Calculated properties

Task: estimate the rev-vdW-DF2 result for AlH2(CH3CH(CH3)O) adsorption on Al-terminated Al3Ti(110).
Answer: r(C–O) within the adsorbate 1.46 Å and largest Al-H bond length inside the adsorbate 1.83 Å

Task: estimate the r²SCAN+rVV10 result for the reaction O-VOCl2* + H2O → O-VOCl(OH)* + HCl (co-reactant's ligand exchange; following O-H* + VOCl3 → O-VOCl2* + HCl; the grafted V is bonded to one O of the surface) on alpha-cristobalite SiO2 (101) surface, single silanol coverage 4.9 /nm² (1.63 nm² cell).
Answer: Bader atomic charge Q(V) of the reacting atom in the transition-state structure 2.21 e and Bader atomic charge Q(Cl) of the reacting atom in the transition-state structure -0.60 e

Task: estimate the ωB97M-V//ωB97X-D3(BJ) result for gaseous WOCl4(AsH3) (name: (arsine)tetrachlorooxotungsten) (remark: DFT may falsely share the charge between the ion's pieces).
Answer: cation total energy change from the neutral's equilibrium geometry to its own (a weakly bound complex of fragments) -1.14 eV

Q: What does a collision-limit estimate on CCSD(T)//PBE0-D3(BJ) give for the gas-phase reaction Nb(O)H3 → Nb(O)H2 + H (remark: not checked against measurements)?
A: The log10 k_∞ (s⁻¹), upper bound, 200 °C is -15.0, the log10 k_∞ (s⁻¹), upper bound, 300 °C is -9.4 and the log10 k_∞ (s⁻¹), upper bound, 400 °C is -5.4.